Simulation summary

According to r2SCAN+rVV10, the reaction B2H6 → B2H5* + H* (opening one of the surface's Si-Ge bonds) on (2×1)-reconstructed Si0.5Ge0.5(100) with each dimer atom capped by one H (slab cell with a surface area of 1.22 nm²) (remark: one random arrangement of the alloy) has a length of the new B-Ge bond in the product of 2.07 Å and a length of the new H-Si bond in the product of 1.49 Å.